Simulation summary

Compound & System & Theory & W-W bond length (min) [Å] & Maximum W–W bond length [Å] & Distance from surface W to the bonded C atom of the adsorbate [Å] \\
\hline
clean (110) surface of tungsten & surface W atom (bonded to 10 W, and to 2 C of the adsorbate; 0.1 Å above the adsorbate-free surface's top heavy atom) beside intact adsorbed 1,3-dimethylimidazol-2-ylidene, coverage 0.88 per nm² & r2SCAN+rVV10 & 2.73 & 3.21 & 2.36 \\